Computed values

| crystal | case | theory | remark | ⁶⁷Zn C_Q [MHz] |
|---|---|---|---|---|
| InGaZnO4 (amorphous, low density, 4.75 g/cm³) | Zn atom (bonded to 4 O at 1.84 to 2.46 Å), defect-free quenched configuration #3 | LAK on r2SCAN geometries | such values missed their lab check; a learned potential made the glass; the sign means little, as η is near 1 | -42.6 |